DFT results

According to sX-LDA, monoclinic Ag4Al3GaS8 [C2] has a calculated band gap of 2.68 eV.
According to DFT-r2SCAN, rhombohedral Sr2AsI (11-20) [R-3m] (13.7 Å film) has an ionization energy of 3.56 eV.
At the DFT-PBEsol level, monoclinic Cu2Hg4Al2TeSe7 [Pm] shows an energy of formation of -0.35 eV/atom.
At the DFT-HSE06 level, trigonal CaH2CdO2Cl2 [P3m1] shows a calculated widest gap near the Fermi level of 4.739 eV and a calculated gap between filled and empty levels of 4.739 eV.
At the DFT-r2SCAN level, tetragonal Au2Sn [I4/mmm] shows a calculated band gap of 0.00 eV.
According to MS1, orthorhombic MoNi2 (001) [Cmcm] (10.4 Å film) (remark: doubtful: it includes the strain energy of another functional's geometry) has a surface energy of 2.48 J/m2.
According to DFT-r2SCAN, rhombohedral WPt5 [R32] has an elastic constant C33 of 449.0 GPa, an elastic constant C44 of 67.83 GPa, a Poisson's ratio (Hill average) of 0.365, a longitudinal speed of sound in a polycrystal of 4.435 km/s, a transverse speed of sound in a polycrystal of 2.043 km/s and an elastic Debye temperature of 276.3 K.
According to rSCAN, monoclinic Ga2AlAsS3 [Cm] (remark: doubtful: it includes the strain energy of another functional's geometry) has an energy of formation of -0.81 eV/atom.
At the PET-OMat-S (machine-learned potential) level, hexagonal Zr6MnSnPb [P-6] shows a transverse speed of sound in a polycrystal of 2.476 km/s and an elastic Debye temperature of 294.1 K.
According to N12, a Si-for-As substitution (next to 1 As) in orthorhombic InAlAs2 [Amm2] (1 in 18) has a density of states within about 0.4 eV of the Fermi level of 0.309 states/eV per atom.
At the HSE06+D3(BJ) level, a neutral vacant S site (next to 2 Ti and 1 V) in orthorhombic V2TiMoS8 [Pmm2] (24-atom cell) shows a density of states within about 0.4 eV of the Fermi level of 0.139 states/eV per atom, a spin polarisation near the Fermi level of 1.60 %, a net spin moment of the cell of 3.505 μB and a largest spin moment on one atom of 1.298 μB.
According to PET-OMat-S (machine-learned potential), rhombohedral Cs2InBiI6 [R-3] has an elastic constant C11 of 15.79 GPa, an elastic constant C12 of 9.84 GPa, an elastic constant C13 of 7.61 GPa, an elastic constant C33 of 11.03 GPa and an elastic constant C44 of 0.07 GPa.
According to DFT-PBEsol, tetragonal Ta4VMn5 [P4/mmm] (remark: without LO-TO splitting) has a top optical phonon of 342 cm-1.
At the DFT-r2SCAN level, hexagonal Nb3MnS6 [P6322] shows a density of states within about 0.4 eV of the Fermi level of 0.345 states/eV per atom, a spin polarisation near the Fermi level of 47.35 % and a largest spin moment on one atom of 4.243 μB.
According to HISS+SOC, a (101) surface slab of Sc2O (about 12 Å thick, with Ga for the outermost Sc) has a density of states within about 0.2 eV of the Fermi level of 0.413 states/eV per atom.
At the DFT-PBEsol level, a (100) surface slab of YMnFeGe2 (about 8 Å thick, with Cu for the outermost Mn) shows a work function of 4.11 eV.
According to HLE16, a P-for-S substitution in tetragonal BeZnS2 [P-4m2] (1 in 16) has a net spin moment of the cell of 0.999 μB and a largest spin moment on one atom of 0.362 μB.
According to r2SCAN+rVV10, the (101) surface of Cr8Rh [I4/mmm] (10.8 Å film) has a density of states within about 0.2 eV of the Fermi level of 0.980 states/eV per atom.
At the DFT-HSE06 level, orthorhombic CuPtSb (001) [Cmce] (9.7 Å film) shows a work function of 4.77 eV.
At the DFT-HSE06 level, KBr3 [R-3m] shows a lattice constant a of 5.346 Å, a lattice constant c of 23.35 Å, a density of 2.403 g/cm³, a mean distance to the nearest neighbour of 2.745 Å and a shortest distance between two atoms of 2.536 Å.
According to DFT-HSE06, a Cl-for-Se substitution (site 1 of 5) in trigonal TaW3Se5Te3 [P3m1] (1 in 15) (remark: doubtful: it includes the strain energy of another functional's geometry) has a substitution energy of 1.23 eV.
At the r2SCAN+D3(BJ)-ATM level, a neutral vacant Zn site in orthorhombic Mg3CdZn2O6 [C222] (48-atom cell) shows a net spin moment of the cell of 2 μB and a largest spin moment on one atom of 0.476 μB.
At the DFT-HSE06 level, a P-for-S substitution in tetragonal UOS [P4/nmm] (1 in 8) (remark: doubtful) shows a density of states within about 0.4 eV of the Fermi level of 0.239 states/eV per atom and a spin polarisation near the Fermi level of 81.77 %.
According to OFR2, a neutral interstitial B atom in rhombohedral Ti2Ni3Cu3 [R32] (32-atom cell, from the pure elements) (remark: doubtful: it includes the strain energy of another functional's geometry) has a defect formation energy of 0.64 eV.